{"formula": "V₇Ti", "sg": "R-3m", "xc": "derived from r²SCAN and from the RPA on formation and cohesion (on r²SCAN's orbitals)", "random-phase approximation energy of formation relative to the DFT value [eV per atom]": 0.079}
{"formula": "ordered W₀.₈₇₅Mo₀.₁₂₅", "sg": "R-3m", "xc": "r2SCAN meta-GGA", "modulus of elasticity in shear [GPa]": 155, "modulus of elasticity [GPa]": 400}
{"formula": "Cd₇Zr", "sg": "Fm-3m", "case": "(211)-oriented surface", "xc": "r2SCAN meta-GGA", "WF [eV]": 3.8}
{"formula": "Si₂C₂H₃Cl₅", "sg": "P-1", "xc": "r2SCAN meta-GGA", "ρ_calc [g/cm^3]": 1.78, "decomposition energy (negative if stable) [meV per atom]": 33, "cohesive energy Ec [eV per atom]": 4.02}
{"formula": "CuNbF6", "sg": "P42/mcm", "case": "(102) surface", "xc": "r²SCAN+rVV10", "IP [eV]": 6.0}
{"formula": "ZnZr₂", "sg": "I4/mmm", "case": "(101)-oriented surface", "xc": "r2SCAN meta-GGA", "surface energy [J m-2]": 1.8}
{"formula": "Ni₂La₂O₅", "sg": "C2/c", "xc": "r²SCAN+U", "theoretical energy gap [eV]": 2.3}
{"formula": "Ru₂O₅", "sg": "C2/c", "xc": "r2SCAN meta-GGA", "largest atomic magnetic moment [Bohr magnetons]": 0.96, "μ_0M_s [T]": 0.00, "magnitude of the spin polarisation P at the Fermi energy [%]": 0.00, "magnetic energy difference ΔE = E_other − EFM (lowest-energy other order) [meV per magnetic atom]": -105}
{"formula": "FeRh6B3", "sg": "Cm", "xc": "r2SCAN meta-GGA", "bulk modulus B [GPa]": 245}
{"formula": "ordered SiSe₀.₅S₀.₅", "sg": "P2₁/m", "xc": "r²SCAN+rVV10", "E_f [eV per atom]": -0.2}
{"formula": "Ga2S3", "sg": "R-3c", "case": "(11-23) surface", "xc": "r2SCAN meta-GGA", "surface energy [J m-2]": 0.3}
{"formula": "NaCuS2", "sg": "Pnnm", "xc": "r2SCAN meta-GGA", "ρ_calc [g/cm^3]": 3.18, "decomposition energy (negative if stable) [meV per atom]": 33, "cohesive energy Ec [eV per atom]": 3.35}